Computed values

PET-OMat-S (machine-learned potential) gives PdAuAgSn2 in P3m1 an elastic constant C44 of 8.03 GPa, a Poisson's ratio (Hill average) of 0.447, a longitudinal speed of sound in a polycrystal of 3.010 km/s, a transverse speed of sound in a polycrystal of 0.935 km/s and an elastic Debye temperature of 114.5 K.

SevenNet-0 (machine-learned potential) predicts that NbFe2Si in Fm-3m (remark: without LO-TO splitting) has a highest zone-center phonon of 268 cm⁻¹.